Simulation summary

Compound; System; Method; Remark; Result
bare a-InGaZnO4 surface; C atom (bonded to O and Co) of intact adsorbed CoCp(CO)2, θ = 0.86 nm⁻²; HSE06 ΔSCF on r2SCAN+rVV10 geometries; "its lab check passed, but had no case like this; one small patch, and a learned potential made the glass; a bond of the surface opens; less sure, as electrons probably drifted into a level that the hole pulls down"; C 1s binding energy (referenced to the vacuum level of the adsorbate-free surface, calibrated to one measured line) 293.53 eV
Mo(110), with half a layer of O in threefold hollows (2×1); C atom (bonded to H, O and 2 C) of intact adsorbed iPrOH, coverage 0.89 per nm²; RPBE ΔSCF on r2SCAN+rVV10 geometries; -; Fermi-referenced C 1s XPS binding energy calibrated to a single measured peak 286.77 eV
ZrO2(-111) (monoclinic, hydroxylated, bridging OH at 4.5 nm⁻²); "C atom (in C6H18N3Zr; bonded to 3 H and N; one of 6 alike) of the adsorbed product of the step O-H* + Zr(NMe2)4 → O-Zr(NMe2)3* + HNMe2, θ = 0.75 nm⁻²"; HSE06 ΔSCF on r2SCAN+rVV10 geometries; "its lab check passed, but had no case like this; the product may have lower forms"; C 1s binding energy (referenced to the vacuum level of the adsorbate-free surface, calibrated to one measured line) 290.13 eV
pristine p(2×2)-reconstructed Si(100) with buckled dimers; "C atom (bonded to 3 H and N; one of 6 alike) of intact adsorbed SiH(NMe2)3, θ = 0.85 nm⁻²"; r2SCAN ΔSCF on r2SCAN+rVV10 geometries; "its lab check passed, but had no case like this; at best metastable, as a reacted form is lower"; C 1s binding energy (referenced to the vacuum level of the adsorbate-free surface, calibrated to one measured line) 292.66 eV
clean Ru(0001); "C atom (in C11H13Hf; bonded to 3 H and Hf, and to 3 Ru of the surface) of reacted HfCp2Me2 (split into C11H13Hf (on Ru) and CH3 (on Ru)), θ = 0.99 nm⁻²"; r2SCAN ΔSCF on r2SCAN+rVV10 geometries; "its lab check passed, but had no case like this; other products may be lower"; Fermi-referenced C 1s XPS binding energy calibrated to a single measured peak 284.91 eV
gaseous (cyclopentadienyl)tris(dimethylamido)zirconium (ZrCp(NMe2)3); "C atom (bonded to H, 2 C and Zr; one of 5 alike), free molecule"; RPBE ΔSCF on r2SCAN+rVV10 geometries; its lab check passed, but lacked some of these elements; "C 1s BE (vs. E_vac, one-point calibration to experiment) 289.74 eV; XPS chemical shift of C 1s vs. C bonded to 4 H in CH4(g) -1.10 eV"
hydroxylated (-111) surface of monoclinic HfO2 with 2.3 terminal and 2.3 bridging OH groups per nm²; "C atom (in C3H9Si; bonded to 3 H and Si; one of 3 alike) of reacted SiMe3(OMe) (split into C3H9Si (on O) and CH3O (on Hf)), θ = 0.76 nm⁻²"; HSE06 ΔSCF on r2SCAN+rVV10 geometries; "its lab check passed, but had no case like this; other products may be lower"; C 1s binding energy (referenced to the vacuum level of the adsorbate-free surface, calibrated to one measured line) 289.35 eV
dried amorphous SiO2, with strained, exposed Si and 1.4 free OH per nm²; "C atom (bonded to 3 C and Hf; one of 2 alike) of intact adsorbed Hf(MeCp)2Me(OMe), coverage 0.69 per nm²"; PBEsol ΔSCF on r2SCAN+rVV10 geometries; "its lab check passed, but had no case like this; one small patch, and a learned potential made the glass; the surface is metastable, as it has a lower form"; C 1s binding energy (referenced to the vacuum level of the adsorbate-free surface, calibrated to one measured line) 289.84 eV
hydroxylated α-Al2O3(0001), with 15.3 bridging OH per nm²; "C atom (in C8H10O2Ru; bonded to O and Ru; one of 2 alike) of the adsorbed product of the step Ru(dmbd)(CO)3 → Ru(dmbd)(CO)2* + CO (dmbd = 2,3-dimethylbutadiene), coverage 0.73 per nm²"; r2SCAN ΔSCF on r2SCAN+rVV10 geometries; "its lab check passed, but had no case like this; the product may have lower forms"; C 1s binding energy (referenced to the vacuum level of the adsorbate-free surface, calibrated to one measured line) 291.46 eV
hydroxylated bixbyite Y2O3(111), with 3.1 bridging OH per nm²; "C atom (in C2H5S; bonded to 2 H, C and S) of the adsorbed product of the step OH* + EtSH → SEt* + H2O, coverage 0.52 per nm²"; PBEsol ΔSCF on r2SCAN+rVV10 geometries; "its lab check passed, but had no case like this; the product may have lower forms"; C 1s binding energy (referenced to the vacuum level of the adsorbate-free surface, calibrated to one measured line) 289.66 eV
clean Ir(111); "C atom (in C5H5Co; bonded to H, 2 C and Co; one of 5 alike) of reacted CoCp(CO)2 (split into C5H5Co (on Ir) and 2 × CO (on Ir)), θ = 0.98 nm⁻²"; RPBE ΔSCF on r2SCAN+rVV10 geometries; "its lab check passed, but had no case like this; other products may be lower"; Fermi-referenced C 1s XPS binding energy calibrated to a single measured peak 284.06 eV
bare diamond(100), with symmetric dimers (2×1); "surface C atom (bonded to 3 C; level with the surface's top heavy atom; one of 16 alike)"; r2SCAN ΔSCF on r2SCAN+rVV10 geometries; less sure, as electrons probably drifted into a level that the hole pulls down; "C 1s BE (vs. E_vac, one-point calibration to experiment) 289.79 eV; XPS chemical shift of C 1s from the substrate component -1.16 eV; C 1s core-level shift from the substrate line (final-state part only) -0.39 eV"